Compound; Case; Theory; Remark; Shortest bond length Ni-Si [Å]; Longest bond length Ni-Si [Å]; Shortest bond length Ni-C (to the adsorbate) [Å]; Longest bond length Ni-C (to the adsorbate) [Å]
pristine (010) facet of Pnma NiSi (smallest lattice constant b); "surface Ni atom (bonded to 4 Si, and to 2 C of the adsorbate; 0.2 Å above the adsorbate-free surface's top heavy atom) beside intact adsorbed pyridine, coverage 0.89 per nm²"; r2SCAN+rVV10; "the thin slab distorts; the surface is metastable, as it has a lower form"; 2.26; 2.36; 2.10; 2.18